Formula & System & Method & Remark & log10 k$_{fwd}$ (k$_{fwd}$ in s⁻¹, adsorbed reactant) at 400 °C \\
\hline
dried a-SiO$_2$ with strained, exposed Si sites and 1.4 free OH/nm² & reaction [C6H5N]H* + MoCl5 → [C6H5N]MoCl4* + HCl at a full inhibitor layer of aniline (bound by aniline → C6H6N* + H*; 1.4 per nm²), less one molecule per cell,, 10 Pa gas pressure, 1.45 nm² cell & transition-state theory on rev-vdW-DF2//r2SCAN+rVV10 & not checked against measurements; one patch of a glass that a learned potential made; the slab has a lower form; with estimated vibrations & 0.1 \\